We ran HISS on L21 AlRh2Mn (110) (6.3 Å film) and found that its magnetization M is 1.3 Bohr magnetons per atom.
We ran LDA on MnMgGe (100) [P4/nmm] (9.6 Å film) and found that its magnetization M is 0.8 Bohr magnetons per atom.